{"compound": "La-doped wurtzite GaN with La on 33.3% of cation sites", "system": "(0001) film at -2% biaxial strain, one quasi-random Ga32La16N48 cell, single domain", "method": "r2SCAN+rVV10", "remark": "not checked against measurements", "piezoelectric constant e31 [C/m²]": -1.00, "piezoelectric constant e15 [C/m²]": -0.78, "piezoelectric constant e31,f of a clamped film [C/m²]": -1.12}
{"compound": "amorphous HfO2 with 6.7 OH per nm²", "system": "reaction OH* + Hhfac → hfac* + H2O (Hhfac = hexafluoroacetylacetone (enol)), 1.19 nm² cell", "method": "r2SCAN+rVV10", "remark": "one patch of a glass that a learned potential made", "H-O distance at the transition state (a bond that the reaction forms) [Å]": 0.98, "Hf-O distance at the transition state (a bond that the reaction forms) [Å]": 3.04, "O-H distance at the transition state (a bond that the reaction breaks) [Å]": 1.93, "Hf-O distance at the transition state (a bond that the reaction breaks) [Å]": 2.16, "lower bound on the transition state's imaginary frequency [cm-1]": 66}
{"compound": "amorphous InGaZnO_x (In/Ga/Zn molar ratio 3/1/2)", "system": "O atom (bonded to 2 In and 1 Ga; 2.58 Å from the defect) at an O vacancy holding one H (charge -1; as H on metal; the missing O was bonded to 3 In; nearest metals In at 1.5 Å, In at 2.2 Å, Ga at 2.5 Å, In at 2.7 Å and In at 3.5 Å)", "method": "HSE06 on r2SCAN geometries", "remark": "such values missed their lab check; a learned potential made the glass; it may ionize in a larger cell; metals trap two of the electrons, and in HSE06 such forms are almost never as stable as charge +1; includes a lasting rearrangement of the glass", "quadrupole coupling C_Q of ¹⁷O [MHz]": 6.47}
{"compound": "amorphous Ta₂O₅ with 4.7×10¹⁴ OH/cm²", "system": "reaction [C6H5N]H* + Hf(NMe2)4 → [C6H5N]Hf(NMe2)3* + HNMe2 (Hf(NMe2)4 = tetrakis(dimethylamido)hafnium) at a full inhibitor layer of aniline (bound by aniline + OH* → C6H6N* + H2O; 3.9 per nm²), less one molecule per cell,, 1.27 nm² cell, gas at 10 Pa", "method": "transition-state theory on ωB97M-V//r2SCAN+rVV10", "remark": "not checked against measurements; from a constrained structure, not a true saddle; one patch of a glass that a learned potential made; the slab has a lower form; the true top may be higher; with estimated vibrations", "log10 of the net rate per site in s⁻¹, ignoring competing reactions (150 °C)": -5.7, "log10 of the net rate per site in s⁻¹, ignoring competing reactions (250 °C)": -5.9, "log10 of the net rate per site in s⁻¹, ignoring competing reactions (350 °C)": -6.1}